crystal; symmetry; system; functional; remark; result
reaction SiH3CH3* → CH3* + SiH3* on Ru/Si-terminated CsCl-type RuSi(110) precovered with 7.2 Cl per nm²; -; A = 0.97 nm²; harmonic transition-state theory on r2SCAN+rVV10//rev-vdW-DF2; "the same calculation in rev-vdW-DF2 missed its lab check on clean surfaces' barriers; the barrier may be too high, as the path starts above the reactants' lowest state; the surface itself rearranges; the layer rearranges into a higher form than its reference, and a lower one may exist"; log10(reaction probability per collision from the gas) at 300 °C, site blocking by the layer ignored -9.6
hydroxylated m-HfO2(-111) with 2.3 terminal OH, 2.3 bridging OH and 2.3 H2O per nm²; -; reaction O-H* + Hf(NEtMe)4 → O-Hf(NEtMe)3* + HNEtMe (first ligand exchange), simulation cell of area 1.31 nm²; r2SCAN+rVV10; other bonds change too; equilibrium length of the product's newly created Hf-O bond 1.90 angstrom
hydrogen interstitial (H_i) in the vicinity of the interface between HfO2/SiO2 and Si0.5Ge0.5(001) coherently strained to silicon; -; 1.3 Å deep in a-SiO2 from interface 1 (top (001) surface of Si0.5Ge0.5), bonded to 1 Si at q = +1, to 1 Si at q = -1; HISS; "one site in one model; its rebonding leaves an atom further out short of a bond; not converged with the cell's size; the same calculation in HSE06 missed its lab check"; U_eff (q = 0) -0.21 eV
bare (110)-oriented tantalum surface; -; "C atom (in C2H5Zn; bonded to 2 H, C and Zn) of reacted ZnEt2 (split into C2H5Zn (on Ta) and C2H5 (on Ta)), 0.81 nm⁻² coverage"; r2SCAN ΔSCF on r2SCAN+rVV10 geometries; "not checked against measurements; other products may be lower"; initial-state part of the C 1s shift (relative to C bonded to 2 H, C and Zn in gaseous ZnEt2, after adding the adsorbate-free surface's work function) 0.62 eV
β-Si3N4(0001) with 6.0 NH2 and 6.0 NH per nm²; -; "band of the free N-H stretch of hydrogen-bonded NH2 bonded to Hf and Si (the higher in wavenumber of 2 such; one mode per cell) at the reacting site before the step N-H* + N-Hf(NH2)3* → (N)2Hf(NH2)2* + NH3 (earlier: HfCl4 binds at N-H and loses Cl as HCl, then NH3 replaces the grafted group's Cl with NH2, releasing HCl (three times)), 1.5 nm² cell"; r2SCAN+rVV10; "such values missed their lab check in r2SCAN+rVV10; rough for a hydrogen-bonded group"; anharmonic frequency (Morse estimate) 3397 1/cm
gaseous MnCp(CO)(NCMe); -; name: (acetonitrile)(carbonyl)(cyclopentadienyl)manganese; B2GP-PLYP-D3(BJ)//ωB97X-D3(BJ); "the singlet is spin-contaminated, so the true gap is probably about twice this; a ground state's spin is unsure; spin-contaminated"; ΔE(triplet → singlet) excluding zero-point energy -0.35 eV
intergranular diffusion of silicon along the Σ3(112)[1-10] symmetrical tilt boundary of bcc tungsten; -; -; PBEsol; the same calculation in r2SCAN missed its lab check; "activation energy for migration of the Si–vacancy pair on W sites along [1-10] 1.99 eV; activation energy for migration of the Si–vacancy pair on W sites along [11-1] 1.91 eV"
V_C near the interface of SiO2 on the 4H polytype of SiC, (1-100) face; -; 5.6 Å past interface 2 into 4H-SiC, position bonded to 4 silicon atoms; HSE06; "one site in one model; this method missed its lab check"; "fixed-geometry +2 → +1 level above the valence-band edge of 4H-SiC 1.97 eV; structural relaxation energy after vertical charging, q = +2 to q = +1 0.42 eV; fixed-geometry +1 → +2 level above the valence-band edge of 4H-SiC 0.95 eV; structural relaxation energy after vertical charging, q = +1 to q = +2 0.59 eV; ΔQ (+2/+1) 1.9 amu^½ Å"
Ag diffusion in Cu (bulk); -; -; RPBE; the same calculation in r2SCAN missed its lab check; sum of migration energy and any defect formation energy 1.56 eV
a Ga vacancy near the interface of SiO2 on the polar faces of Al0.25Ga0.75N; -; 3.9 Å into the Al0.25Ga0.75N from interface 2, the N face, (000-1), of Al0.25Ga0.75N against SiO2, at a site bonded to 4 N; r2SCAN; "one site in one model; not converged with the cell's size; an unsure charge correction; the same calculation in HSE06 missed its lab check"; "-1/-2 CTL relative to the Al0.25Ga0.75N VBM 1.30 eV; -2/-3 CTL relative to the Al0.25Ga0.75N VBM 1.68 eV"
bulk Al2O3; R-3c; etch reaction 1/2 Al2O3(s) + 3 HCl(g) + 2 N2H4(g) → AlCl3(N2H4)2(g) + 1.5 H2O(g); HSE06-D3(BJ)//r2SCAN+rVV10; only r2SCAN+rVV10 has a lab check's verdict; net reaction energy per atom removed -1.28 eV
Si2Cl6 adsorbed on Si/Ti-terminated C54-TiSi2(131) (axes a < b < c); -; -; optB88-vdW//rev-vdW-DF2; the same calculation in rev-vdW-DF2 missed its lab check; "E_ads (negative if bound) -1.30 eV; ΔE_form with HCl, SiH4 and H2 gases as the energy reference -6.21 eV"
non-crystalline As2Se3; -; one CO2 molecule, single-cell bottleneck, center-to-nearest-atom distance 1.46 Å in the pristine glass, closest approach 2.87 Å between C and Se, evaluated at the transition state; r2SCAN+rVV10; "a learned potential made the glass; a lower path may be missing; the top is approximate, as no saddle converged"; "molecular Bader charge -0.11 e; maximum intramolecular bond length d_max 1.171 angstrom; maximum displacement magnitude among the glass matrix atoms 1.46 angstrom; glass strain energy 0.95 eV"
bare r-TiO2(110) (rutile phase); -; "surface Ti atom (bonded to H and 5 O; 1.0 Å below the adsorbate-free surface's top heavy atom) beside the adsorbed product of the step H2 → H* + H* (H2 dissociates at a bond to H), 0.87 nm⁻² coverage"; r2SCAN on r2SCAN+rVV10 geometries; "the product may have lower forms; less sure, as electrons probably drifted into a level that the hole pulls down"; q_Bader(Ti) with the core hole (hole charge included) 1.97 e
an As vacancy near the interface of HfO2 on Ga-terminated GaAs(001); -; 4.7 Å into the GaAs from interface 1, the upper cation-terminated (001) face of GaAs against HfO2, at a site bonded to 4 Ga; HSE06; "one site in one model; not converged with the cell's size; this method missed its lab check; includes rebonding"; ΔQ (+1/-1) 10.8 amu^½ Å
substitutionally doped 2H-MoS2 (P63/mmc, N on S, site fraction 6.25%, N_N = 2.3×10²¹ cm⁻³); -; bulk layered host at its undoped r2SCAN+rVV10 lattice constants, regularly spaced neutral dopants, without spin-orbit effects; TASK on r2SCAN+rVV10 geometries; "not checked against measurements; its carriers are neither clearly free nor bound"; "energy of the conduction valley at K relative to the valley between Γ and K (undoped host) -0.071 eV; change on doping in the energy of the conduction valley at K relative to the valley between Γ and K -0.260 eV"